Relaxed structures from a DFT study of the reaction Rh(CH2CHCH2)(CO)2* → Rh(CH2CHCH)(CO)2* + H* on Si-terminated MnP-type RhSi(011) (axes b < a < c) precovered with 7.6 I per nm²

They can include metastable forms and reference structures, such as a clean host or a free molecule. Learned potentials proposed many of the starting structures, and made any amorphous part.

A slab (I12Rh48Si48), relaxed in rev-vdW-DF2 with the first 48 atoms held:
108
Lattice="13.2151 0 0 -5.5688 11.9845 0 0 0 27.5" pbc="T T F"
Si 12.645 1.027 6
Si 5.431 1.414 6
Si 7.949 4.023 6
Si 0.735 4.41 6
Si 3.253 7.019 6
Si 9.255 7.406 6
Si -1.443 10.016 6
Si 4.559 10.403 6
Rh 10.353 0.718 6.726
Rh 1.421 2.201 6.726
Rh 5.657 3.714 6.726
Rh 9.94 5.197 6.726
Rh 0.961 6.71 6.726
Rh 5.244 8.194 6.726
Rh -3.735 9.707 6.726
Rh 0.548 11.19 6.726
Rh 3.475 0.243 6.992
Rh 7.711 1.756 6.992
Rh -1.221 3.239 6.992
Rh 3.015 4.752 6.992
Rh 7.298 6.235 6.992
Rh -1.681 7.748 6.992
Rh 2.602 9.231 6.992
Rh 6.838 10.744 6.992
Si 3.701 2.543 7.718
Si 9.702 2.93 7.718
Si -0.995 5.539 7.718
Si 5.006 5.926 7.718
Si 7.524 8.535 7.718
Si 0.31 8.922 7.718
Si 2.828 11.531 7.718
Si -4.386 11.918 7.718
Si 0.161 2.173 8.795
Si 6.162 2.559 8.795
Si 8.68 5.169 8.795
Si 1.466 5.556 8.795
Si 3.984 8.165 8.795
Si -3.23 8.552 8.795
Si -0.712 11.161 8.795
Si 5.289 11.548 8.795
Rh 6.848 0.35 9.521
Rh 11.084 1.863 9.521
Rh 2.152 3.346 9.521
Rh 6.388 4.859 9.521
Rh -2.544 6.343 9.521
Rh 1.692 7.856 9.521
Rh 5.975 9.339 9.521
Rh -3.004 10.852 9.521
Rh 8.457 2.949 9.745
Rh 4.239 1.418 9.756
Rh -0.48 4.399 9.776
Rh 3.762 5.929 9.761
Rh 8.055 7.403 9.834
Rh -0.949 8.917 9.822
Rh 3.372 10.404 9.794
Rh 7.567 11.915 9.815
Si 9.104 0.739 10.474
Si 1.966 1.051 10.46
Si 4.446 3.712 10.458
Si 10.454 4.082 10.507
Si -0.31 6.698 10.516
Si 1.07 10.085 10.492
Si 5.764 7.06 10.555
Si 8.233 9.714 10.554
Si 0.879 3.385 11.539
Si 5.582 0.372 11.64
Si 11.589 0.758 11.605
Si 6.936 3.74 11.606
Si 9.476 6.384 11.635
Si 2.292 6.796 11.558
Si 4.814 9.385 11.629
Si -2.46 9.773 11.669
Rh 3.259 0.108 12.25
Rh 7.647 1.521 12.175
Rh 2.946 4.576 12.188
Rh -1.385 3.077 12.278
Rh 2.488 9.119 12.261
Rh 7.16 6.062 12.391
Rh 6.773 10.54 12.417
Rh 0.636 1.118 12.453
Rh 4.939 2.546 12.459
Rh 9.197 4.069 12.515
Rh 0.324 5.582 12.499
Rh -1.764 7.515 12.457
Rh 8.806 8.577 12.549
Rh -0.207 10.054 12.483
Rh 4.109 11.601 12.527
Rh 4.533 7.142 12.585
Si 2.667 2.264 13.058
Si 5.163 4.882 13.143
Si 0.553 7.879 13.107
Si 1.793 11.346 13.151
Si 9.648 1.904 13.45
Si -1.919 5.204 13.36
Si 6.559 8.221 13.435
Si -4.175 10.975 13.366
I -0.653 1.927 14.641
I 1.844 4.461 14.659
I 8.206 5.17 14.72
I 2.716 8.069 14.789
I -2.887 8.244 14.79
I 5.304 10.793 14.753
I 5.257 3.197 15.208
I 0.249 11.075 15.203
I -4.019 11.358 15.936
I 9.108 1.776 15.989
I -1.597 5.162 15.972
I 6.51 7.86 16.053
